Simulation summary

Q: What does r2SCAN give for KAu in Pm-3m, No. 221?
A: The formation energy per atom is -0.30 eV per atom.

Task: estimate the r2SCAN+rVV10 result for C4H10Cl2N10Zn in C2/c.
Answer: formation energy per atom -0.20 eV per atom

Q: What does r2SCAN+rVV10 give for KCaZnBr5 in C2/c, No. 15?
A: The formation energy per atom is -1.73 eV per atom.

Q: What does r2SCAN give for LaZnIn in P63/mmc, No. 194?
A: The formation energy per atom is -0.56 eV per atom.

Q: What does r2SCAN give for MgTi3Zn4 in Pmmm?
A: The formation energy per atom is -0.19 eV per atom.

Q: What does r2SCAN give for Y6SbP2S3 in C2/m, No. 12?
A: The formation energy per atom is -2.00 eV per atom.

Task: estimate the r2SCAN result for Sc2IrIn8 in P4/mmm, No. 123.
Answer: formation energy per atom -0.40 eV per atom

Q: What does r2SCAN give for V4Mo3Al in P4/mmm?
A: The formation energy per atom is -0.16 eV per atom.

Task: estimate the r2SCAN result for LaFeGa in C2/m, No. 12.
Answer: formation energy per atom -0.28 eV per atom

Task: estimate the r2SCAN+rVV10 result for MgSn2Te4 in C2/m.
Answer: formation energy per atom -0.42 eV per atom

Task: estimate the r2SCAN result for Sc2Rh3Si in P63/mmc.
Answer: formation energy per atom -1.02 eV per atom

Q: What does r2SCAN give for Sr3Ca2Mg4 in P-3m1, No. 164?
A: The formation energy per atom is -0.02 eV per atom.